Simulation summary

Al(111) (clean surface), Co atom (in C5H5Co; bonded to 5 C, and to 4 Al of the surface) of the adsorbed product of the step CoCp2 → Co(C5H5)* + C5H5*, adsorbate coverage of 0.91 per nm² by RPBE ΔSCF on r2SCAN+rVV10 geometries (remark: not checked against measurements; the product may have lower forms; less sure for a transition metal in a compound) -> core-level Co 2p3/2 binding-energy shift (relative to Co bonded to 7 C in gaseous CoCp(CO)2, after adding the adsorbate-free surface's work function) -3.85 eV
bare (-111) surface of monoclinic ZrO₂, Co atom (in C12H10Co2O6; bonded to 4 C and Co, and to O of the surface) of reacted dicobalt hexacarbonyl tert-butylacetylene (rearranged), adsorbate coverage of 0.75 per nm² by HSE06 ΔSCF on r2SCAN+rVV10 geometries (remark: not checked against measurements; other products may be lower; less sure for a transition metal in a compound) -> core-level Co 2p3/2 binding-energy shift (relative to Co bonded to 5 C and Co in gaseous CCTBA) -0.02 eV
Co(0001) (clean surface), surface Co atom (bonded to 9 Co, and to N of the adsorbate; 0.2 Å above the adsorbate-free surface's top heavy atom) beside reacted SiMe3(NHSiMe3) (split into C5H16NSi2 (on Co) and CH3 (on Co)), adsorbate coverage of 0.68 per nm² by r2SCAN ΔSCF on r2SCAN+rVV10 geometries (remark: its lab check passed, but had no case like this; other products may be lower; about the mean of a spin-split line) -> core-level Co 2p3/2 binding-energy shift (relative to the substrate's own line) -0.12 eV, initial-state part of the Co 2p3/2 shift (relative to the substrate's own line) -0.10 eV, final-state (screening) part of the Co 2p3/2 shift (relative to the substrate's own line) -0.02 eV
clean CoSi₂(111) surface with Si–Co–Si trilayer termination, Co atom (bonded to 4 C and Co) of intact adsorbed Co2(CO)8, adsorbate coverage of 0.91 per nm² by PBEsol ΔSCF on r2SCAN+rVV10 geometries (remark: not checked against measurements; at best metastable, as a reacted form is lower; a charge-transfer final state, so the main line may lie higher; less sure for a transition metal in a compound) -> core-level Co 2p3/2 binding-energy shift (relative to Co bonded to 5 C and Co in gaseous Co2(CO)8, after adding the adsorbate-free surface's work function) -1.64 eV
Ir(111) (clean surface), Co atom (in C11H10Co2O5; bonded to 4 C and Co, and to Ir of the surface) of the adsorbed product of the step CCTBA → CO* + C11H10Co2O5* (CCTBA dissociates at its Co-C bond), adsorbate coverage of 0.98 per nm² by r2SCAN ΔSCF on r2SCAN+rVV10 geometries (remark: not checked against measurements; the product may have lower forms; less sure for a transition metal in a compound) -> core-level Co 2p3/2 binding-energy shift (relative to Co bonded to 5 C and Co in gaseous CCTBA, after adding the adsorbate-free surface's work function) -2.71 eV, initial-state part of the Co 2p3/2 shift (relative to Co bonded to 5 C and Co in gaseous CCTBA, after adding the adsorbate-free surface's work function) -0.45 eV, final-state (screening) part of the Co 2p3/2 shift (relative to Co bonded to 5 C and Co in gaseous CCTBA, after adding the adsorbate-free surface's work function) -2.26 eV